DFT results

We ran r²SCAN on MoPd3 (space group R-3m) and found that its incompressibility is 207 GPa.
We ran the bands' velocities (r2SCAN, with PBEsol's spin-orbit correction) on Y3Bi2Te (space group I4/mmm) and found that its plasma frequency ω_p (r²SCAN, with any spin-orbit correction) is 3.70 eV.